hydroxylated α-cristobalite SiO$_2$(101) (4.9 OH/nm², single silanols), etch step (*O)3SiH + HF(g) + H2O(g) → (*O)2SiHF + *OH + H2O(g) (HF breaking the Si-O back bond, with H2O as the proton's relay), 1.63 nm² cell by RPBE//r2SCAN+rVV10 (remark: r2SCAN+rVV10 missed its lab check on barriers) => E$_{act}$ (adsorbed reactants → TS) 1.37 eV, transition state energy E$_{TS}$ referenced to the free reactants 0.59 eV, reverse barrier height measured from the adsorbed product state 0.29 eV
Si(100)(2×1)-Br, one Br atop each dimer atom, etch step (*Si)2(*SiBr)SiBr + Br2(g) → (*Si)(*SiBr)SiBr2 + *SiBr (Br2 breaking the Si-Si back bond), 1.18 nm² cell by RPBE//r2SCAN+rVV10 (remark: r2SCAN+rVV10 missed its lab check on barriers; a lower path may exist) => E(TS) − E(adsorbed state) 3.06 eV, apparent activation barrier relative to the separated reactants 3.20 eV, backward reaction barrier 1.55 eV, highest overall barrier between any state and a later state on the energy profile 3.20 eV